Crystal  Space group  lab value  Theory  Result
Mg1 Se2 Zn1  P3m1  -  PBE  volume 26.0 Å³/atom
stannite-type Cu2ZnSnS4  -  -  PBEsol  single-crystal elastic constant C44 42.66 GPa
γ-Y2Si2O7  -  shear modulus = 61 GPa (γ, ceramic), Young's modulus = 155 GPa (γ, ceramic), Poisson's ratio = 0.27 (γ, ceramic)  MACE-MPA-0 (machine-learned potential)  Voigt–Reuss–Hill shear modulus 60.14 GPa; Young's modulus (Voigt–Reuss–Hill average) 155.7 GPa; relative total energy (P21/m phase taken as zero) -10.23 meV atom⁻¹; Poisson's ratio (Voigt–Reuss–Hill average) 0.294; longitudinal sound velocity v_l (polycrystalline) 7.250 km/s; transverse sound velocity v_t of the polycrystalline aggregate 3.916 km/s
Al1 Mo1  Cmmm  -  PBEsol  volume 14.9 Å³/atom